Calculated properties

With rVV10, we obtain for tetragonal Ir2CoPt [No. 99] (↑↑↓↓) an electronic density of states near the Fermi level (within about 0.4 eV) of 1.352 states/eV per atom and a maximum atom-resolved spin moment of 1.448 Bohr magnetons.